Simulation summary

With DFT-HSE06, we obtain for substitutional As on the Bi site in monoclinic BiSbTe3 in P2/m, no. 10 (ordered alloy) a minimum As–Te interatomic distance in charge state 0 of 2.72 angstrom and an As displacement from the ideal lattice site, charge state 0 of 0.04 angstrom.